Computed values

At the GGA-PBEsol level, Zr-substituted perovskite SrTiO$_3$ (1 Zr on Ti sites per 4 formula units) ((110) epitaxial film at a biaxial misfit strain of -2%, P1 phase) (remark: not checked against measurements; for one orientation of the dopants) shows a strain energy relative to the stress-free cell of 57.0 meV per formula unit and a mean in-plane stress (positive if tensile) of -6.6 GPa.
According to r2SCAN+rVV10, SrTiO$_3$ (perovskite, 4 f.u. cell, 1 La in place of Sr, 1 Al in place of Ti) (lowest-energy config. found, fully strained (001) epi film on SrVO$_3$, SG P2) (remark: not checked against measurements; for one orientation of the dopants) has a strain energy relative to the stress-free cell of 9.6 meV per formula unit, a mean in-plane stress (positive if tensile) of -3.1 GPa and an imposed biaxial strain (positive if tensile) of -1.21 %.
At the GGA-PBEsol level, the layered Ruddlesden-Popper perovskite Ca$_3$Zr$_2$O$_7$ ((001) film at -2% biaxial strain, space group Cmc21) (remark: not checked against measurements) shows a strain energy relative to the stress-free cell of 142.4 meV per formula unit and a mean in-plane stress (positive if tensile) of -5.6 GPa.
At the GGA-PBEsol level, rutile TiO2 with 1 Hf for Ti in 8 formula units ((101) film clamped to the lattice of RuO2, space group P-1) (remark: not checked against measurements; for one orientation of the dopants) shows a strain energy relative to the stress-free cell of 40.4 meV per formula unit, a mean in-plane stress (positive if tensile) of -8.5 GPa, a strain imposed on the film's plane through the basal lattice constant (positive if tensile) of -3.56 % and a strain imposed on the film's plane through lattice constant c (positive if tensile) of 3.94 %.
According to GGA-PBEsol, rutile-phase TiO$_2$ ((101) epilayer at 25% of the pseudomorphic strain on RuO$_2$, SG P21/c) (remark: not checked against measurements; its symmetry isn't settled) has a strain energy relative to the stress-free cell of 1.1 meV per formula unit, a mean in-plane stress (positive if tensile) of -1.3 GPa, a strain imposed on the film's plane through the basal lattice constant (positive if tensile) of -0.69 % and a strain imposed on the film's plane through lattice constant c (positive if tensile) of 1.31 %.
According to GGA-PBEsol, rutile-phase TiO$_2$ containing 2 Sc in place of Ti and 1 vacant O site per 8 formula units (film orientation: (001), biaxial strain: -2%, configuration: lowest-energy found, space group: Imm2) (remark: not checked against measurements) has a strain energy relative to the stress-free cell of 22.8 meV per formula unit and a mean in-plane stress (positive if tensile) of -5.7 GPa.
According to r2SCAN+rVV10, the layered Ruddlesden-Popper perovskite Ba$_3$Zr$_2$O$_7$ ((001) film at +2% biaxial strain, space group Cmcm) (remark: not checked against measurements) has a strain energy relative to the stress-free cell of 128.3 meV per formula unit and a mean in-plane stress (positive if tensile) of 5.1 GPa.
At the GGA-PBEsol level, rutile-phase TiO$_2$ containing 2 La in place of Ti and 1 vacant O site per 8 formula units ((001) epilayer, 0% biaxial strain, most stable atomic arrangement identified, sp. gr. P1) (remark: not checked against measurements; the rutile cell is partly reconstructed) shows a strain energy relative to the stress-free cell of 0.0 meV per formula unit and a mean in-plane stress (positive if tensile) of 0.0 GPa.